Calculated properties

Task: estimate the r2SCAN meta-GGA result for NbCoSi [P4/nmm].
Answer: ε$_2$ at 0.5 eV excluding the intraband (Drude) term 36, ε$_2$ at 0.75 eV excluding the intraband (Drude) term 40, ε$_2$ at 1 eV excluding the intraband (Drude) term 41, ε$_2$ at 1.25 eV excluding the intraband (Drude) term 38, ε$_2$ at 1.5 eV excluding the intraband (Drude) term 37 and ε$_2$ at 2 eV excluding the intraband (Drude) term 22

Q: What does r2SCAN meta-GGA give for Au5Sb [C2/m]?
A: The ε$_2$ at 3 eV excluding the intraband (Drude) term is 9.6 and the ε$_2$ at 5 eV excluding the intraband (Drude) term is 5.9.

Q: What does r2SCAN meta-GGA give for ordered Ba$_{0.5}$Ca$_{0.5}$Sn [Cmcm, No. 63]?
A: The ε$_2$ at 3 eV excluding the intraband (Drude) term is 12 and the ε$_2$ at 5 eV excluding the intraband (Drude) term is 6.1.

Q: What does r2SCAN meta-GGA give for CeCuSi [P6$_3$/mmc, No. 194]?
A: The ε$_2$ at 3 eV excluding the intraband (Drude) term is 8.3 and the ε$_2$ at 5 eV excluding the intraband (Drude) term is 11.

Task: estimate the r2SCAN meta-GGA result for Ti$_3$Rh$_2$Cu [P4/mmm, No. 123].
Answer: ε$_2$ at 0.5 eV excluding the intraband (Drude) term 58, ε$_2$ at 0.75 eV excluding the intraband (Drude) term 62, ε$_2$ at 1 eV excluding the intraband (Drude) term 55, ε$_2$ at 1.25 eV excluding the intraband (Drude) term 32, ε$_2$ at 1.5 eV excluding the intraband (Drude) term 22 and ε$_2$ at 2 eV excluding the intraband (Drude) term 13

Task: estimate the r2SCAN meta-GGA result for La2Pt4SnSb3 [P-4m2].
Answer: ε$_2$ at 0.5 eV excluding the intraband (Drude) term 45, ε$_2$ at 0.75 eV excluding the intraband (Drude) term 30, ε$_2$ at 1 eV excluding the intraband (Drude) term 22, ε$_2$ at 1.25 eV excluding the intraband (Drude) term 16, ε$_2$ at 1.5 eV excluding the intraband (Drude) term 15 and ε$_2$ at 2 eV excluding the intraband (Drude) term 18

Q: What does r2SCAN meta-GGA give for LaRuZnGa$_2$ [P4/mmm, No. 123]?
A: The ε$_2$ at 3 eV excluding the intraband (Drude) term is 13 and the ε$_2$ at 5 eV excluding the intraband (Drude) term is 8.4.

Task: estimate the r2SCAN meta-GGA result for YPd$_2$Sb$_2$ [P4/nmm, No. 129].
Answer: ε$_2$ at 3 eV excluding the intraband (Drude) term 10 and ε$_2$ at 5 eV excluding the intraband (Drude) term 7.9

Q: What does r2SCAN meta-GGA give for ScHf3Ni4 [Pm]?
A: The ε$_2$ at 3 eV excluding the intraband (Drude) term is 13 and the ε$_2$ at 5 eV excluding the intraband (Drude) term is 9.6.

Q: What does r2SCAN meta-GGA give for Cu3Au-type Ag$_3$Au?
A: The ε$_2$ at 0.5 eV excluding the intraband (Drude) term is 28, the ε$_2$ at 0.75 eV excluding the intraband (Drude) term is 34, the ε$_2$ at 1 eV excluding the intraband (Drude) term is 8.5, the ε$_2$ at 1.25 eV excluding the intraband (Drude) term is 3.5, the ε$_2$ at 1.5 eV excluding the intraband (Drude) term is 1.9 and the ε$_2$ at 2 eV excluding the intraband (Drude) term is 0.75.

Task: estimate the r2SCAN meta-GGA result for NiGaAl [Pnma, No. 62].
Answer: ε$_2$ at 3 eV excluding the intraband (Drude) term 13 and ε$_2$ at 5 eV excluding the intraband (Drude) term 9.1

Task: estimate the r2SCAN meta-GGA result for Ni$_3$RhSi$_4$ [Pm, No. 6].
Answer: ε$_2$ at 0.5 eV excluding the intraband (Drude) term 48, ε$_2$ at 0.75 eV excluding the intraband (Drude) term 19, ε$_2$ at 1 eV excluding the intraband (Drude) term 14, ε$_2$ at 1.25 eV excluding the intraband (Drude) term 14, ε$_2$ at 1.5 eV excluding the intraband (Drude) term 15 and ε$_2$ at 2 eV excluding the intraband (Drude) term 18